Crystal & Symmetry & System & Method & Remark & Result \\
\hline
SrPd2Ge2 & I4/mmm & (100) surface, 8.7 Å film & r2SCAN & - & work function 3.84 eV \\
B$_4$PN$_3$ & P$\bar{4}$3m & - & PET-MAD-S 1.6 (machine-learned potential) & - & volume 7.4 Å³ per atom \\
GeBi$_2$Te$_4$ & R$\bar{3}$m & nanosheet, layer number N = 1 & HSE03 & - & ionization energy 5.43 eV \\
RhSn & P213 & (001) surface, 10.3 Å film & PBEsol & - & density of states within about 0.2 eV of the Fermi level 0.523 states/eV per atom \\
Pb$_2$FeTaO$_6$ & Fm$\bar{3}$m & - & PBEsol & not the ground state; doubtful: the gap is so narrow that the bands may be crossed or inverted & theoretical band gap 0.03 eV \\
LiOH & - & neutral $\mathrm{V_{O}}$ defect in a sheet, 24-site supercell & revPBE & doubtful & ionization energy 4.86 eV \\
(11$\bar{2}$0) SbAs surface & R3m & 14.2 Å slab & LDA & - & ionization energy 4.68 eV \\
SbNiO$_3$ & R3 & $\mathrm{F_{O}}$ defect (site 2 of 2), 1 in every 24 substituted & PBE & - & lattice constant a 5.386 Å; lattice constant c 14.44 Å; mean distance from the doped site to its 4 nearest neighbours 2.310 Å; change in volume per atom 1.030 % \\